Calculated properties

a-SiO₂ surface model carrying 1.4 free OH per square nanometre, one impact of a neutral 5 eV O atom, normal incidence, impact line 0.34 Å from an O atom 0.6 Å below the top and 1.46 Å from a Si atom 1.2 Å below the top, slab at 0 K | r²SCAN+rVV10 on r²SCAN geometries (remark: not checked against measurements; one trajectory, not a mean; a learned potential made the glass) | ΔE_lasting = E(relaxed slab with O) + E(whatever left it, at rest) − E(untouched slab) − E(free O) -2.40 eV
initially clean Al(100) surface with F at a coverage of 0.8 × 10¹⁴ cm⁻², recoil ejection of F from the surface, outermost F atom with 2 F-Al bonds to the surface, 5.873 eV recoil along the outward surface normal, 1.27 nm² cell, 0 K, single trajectory | r²SCAN molecular dynamics (remark: the fragment may still share charge with the slab where its flight was stopped) | restoring force on F at 7.15 fs 2.21 eV/Å | restoring force on F at 15.15 fs 2.31 eV/Å | restoring force on F at 22.84 fs 1.79 eV/Å | restoring force on F at 33.65 fs 1.30 eV/Å | restoring force on F at 46.44 fs 0.69 eV/Å | restoring force on F at 58.4 fs 0.32 eV/Å
aqueous [Ru(C2H3N3)2(H2O)4]²⁺, octahedral, singlet, ligand bound by 2 ring N, protonated at ring N ×2; ligand, in any protonation state: 1,2,4-triazole | ωB97M-V/SMD//B3LYP-D4 with 12 explicit outer waters | total IAO charge on the outer water molecules 0.43 e
LaF₃(0001) slab, ligand transfer F* + SiF2Cl2 → Cl* + SiF3Cl, which hands Cl to a top La atom (originally bonded to 9 F), in-plane supercell area: 1.33 nm2 | ωB97M-V//r²SCAN+rVV10 (remark: r2SCAN+rVV10 missed its lab check on barriers; a higher saddle may lie on the way; a more strongly bound state lies off this path; other bonds change too) | overall activation barrier including product desorption (maximum energy increase from any state to a subsequent one) 0.53 eV